Simulation summary

At the DFT-PBEsol level, Sc,Ta-codoped polar orthorhombic HfO2 (Pca2₁) with 12.5% Sc and 12.5% Ta on the cation sites (unstressed, one Hf24Sc4Ta4O64 SQS, uniform polarization inversion, SA-type oxygen displacement across the cation planes, Pbcm structure on the path) (remark: not checked against measurements) shows a switching barrier E_b of 156.0 meV per formula unit, a ΔE(reversed − initial), same dopant site occupancy of 0.8 meV per formula unit and a switched charge density along c divided by two (P_s) of 68.1 μC cm⁻².
According to PBE0-D3(BJ), the gas-phase reaction Ti(NH2)2(NMe2)2 → Ti(NH2)2(NMe2) + NMe2 has a R(Ti-N_LG) in the reactant, LG = leaving group of 1.891 Å, a total bond order to the leaving ligand (Wiberg-Mayer analysis) of 0.97, a relaxed force constant of the cleaved bond, before cleavage of 301 N/m, a q_Bader(LG), reactant (LG = leaving group) of -0.51 e and a D_e to unrelaxed fragments of 354 kJ/mol.
At the RPBE ΔSCF on r2SCAN+rVV10 geometries level, a C atom (in C2H5; bonded to 3 H and C, and to Ru of the surface) of reacted ZnEt2 (split into C2H5Zn (on Ru) and C2H5 (on Ru)) on bare RuAl(110) (coverage 1.00 per nm²) (remark: not checked against measurements; other products may be lower) shows a C 1s CLS (reference: C bonded to 3 H and C in gas-phase Et2Zn, work function φ of the adsorbate-free surface added) of -0.64 eV.
According to ωB97X-D3(BJ), gaseous Zn(tBu) (name: (tert-butyl)zinc) has a zero-point energy of 3.265 eV.
At the hybrid DFT (HSE06) level, the P-P pair (P_Ge–P_Ge) in Ge-I (most stable geometry for each charge state) (remark: the pair may not be bound; a charge isn't stable at this strain) shows a strain-induced change in formation energy of the defect in charge state +2 with the Fermi level at the valence band maximum, most favourable orientation, (001) biaxial strain of +2% of 411 meV.
At the PBEsol on rescaled r2SCAN geometries level, Cl trapped at a vacancy of Al in AuAl2 (Fm-3m, no. 225) (Cl with 4 Au and 6 Al neighbors, incl. vacancy formation, μ_Cl from HCl with H2 released, μ_Al from pure Al) (remark: not checked against measurements) shows a solution energy E_sol excluding zero-point energy of 2.71 eV and an energy of solution corrected for zero-point vibrations using r2SCAN frequencies of 2.68 eV.
According to r2SCAN+rVV10, the initially bare (0001) surface of α-Al2O3 after O → 2 Cl exchange at 7.3 O sites per nm² (1.37 nm² supercell) (remark: a rebuilt layer, which a real surface needn't reach) has an average Bader atomic charge before the modification, for lifted surface Al bonded to 4 of the added Cl of 2.57 e and a mean Bader charge after the modification, lifted surface Al bonded to 4 Cl of the added atoms of 2.47 e.
At the B2GP-PLYP-D3(BJ)//ωB97X-D3(BJ) level, gaseous Mo(dmae)2 (name: bis(2-dimethylaminoethoxo)molybdenum) (remark: a ground state's spin is unsure) shows a relative electronic energy of the triplet (quintet = 0) of 0.13 eV.
At the PBEsol on HSE06 geometries level, the C interstitial (C_i) in wurtzite AlN (P63mc, no. 186) (charge state 0, S = 1, approximately Cs symmetry) (remark: the ground state is unsure) shows a sum of Al atomic spin populations of 0.35 electrons, a sum of C atomic spin populations of 0.76 electrons and a sum of N atomic spin populations of 0.90 electrons.
According to DFT (LDA), the 8-formula-unit SrTiO3 perovskite supercell with 4 Ba substituted for Sr (one quasi-random cell, (001) film at -1% biaxial strain, space group P42mc, pseudocubic axes a ≤ b, single domain at 0 K and fixed strain) (remark: the same calculation in r2SCAN+rVV10 missed its lab check; for one orientation of the dopants; the cell is polar, so this may be a frozen ferroelectric's response; omits the quantum motion that keeps real SrTiO3 non-polar) has an effective out-of-plane k value over ±1 MV/cm of 59.7, an out-of-plane induced polarization at 1 MV/cm (stiffer sense) of 4.15 μC cm⁻² and a stored energy density at an out-of-plane field of 1 MV/cm in the stiffer direction of 1.96 J/cm³.
At the PBE0-D3(BJ)//ωB97X-D3(BJ) level, the gas-phase dissociation SnMe4 → SnMe3 + CH3 (remark: not checked against measurements) shows a dissociation energy at 0 K of 2.90 eV.
At the PBE0-D3(BJ)//ωB97X-D3(BJ) level, the reaction HfI4(g) + e⁻ → HfI3⁺(g) + I(g) + 2e⁻ (remark: not checked against measurements) shows a thermochemical threshold E_th(0 K) of 10.98 eV.